Calculated properties

Formula	System	Method	Remark	Electric quadrupole coupling constant C_Q of the O-17 nucleus [MHz]
am-InGaZnO₄	O atom (bonded to 2 In and 1 Zn; 3.65 Å from the defect) at an O vacancy (charge +2; the missing O was bonded to 2 In and 1 Zn; nearest metals Zn at 2.1 Å, In at 2.2 Å, In at 2.4 Å, Ga at 3.1 Å and Ga at 3.4 Å)	HSE06 on r²SCAN geometries	such values missed their lab check; a learned potential made the glass	4.26
amorphous indium gallium zinc oxide with an atomic ratio of In:Ga:Zn = 2:1:2	O atom (bonded to 2 In and 2 Zn; 3.07 Å from the defect) at an O vacancy holding one H (charge +1; as H on metal; the missing O was bonded to 2 Ga and 1 Zn; nearest metals Ga at 1.8 Å, Zn at 2.1 Å, Ga at 2.3 Å, Zn at 2.9 Å and In at 3.2 Å)	LAK on r²SCAN geometries	such values missed their lab check; a learned potential made the glass	-2.87